First-principles data

Q: What does DFT-LDA give for H<sub>4</sub>SnP<sub>2</sub>F<sub>2</sub> in C2/m?
A: The atomic volume is 13.3 Å3/atom.

Task: estimate the r²SCAN+SOC result for BaCa in Fd-3m (on the lattice of BaSr).
Answer: DOS within ~0.2 eV of E<sub>F</sub> 1.336 states/eV per atom

Q: What does DFT (PBEsol) give for LaScPS in R3m?
A: The direction-averaged ρλ is 16.49 10⁻¹⁶ Ω m², the resistivity–mean free path product in the basal plane is 17.31 10⁻¹⁶ Ω m², the ρλ along the c-axis is 15.06 10⁻¹⁶ Ω m², the ν<sub>VRH</sub> is 0.258, the longitudinal wave velocity of the polycrystalline aggregate is 5.811 km/s and the transverse wave speed c<sub>T</sub> in a polycrystalline solid is 3.321 km/s.

Task: estimate the DFT-LDA result for Y2Se2Te in P-3m1.
Answer: calculated VBM–CBM gap 1.04 eV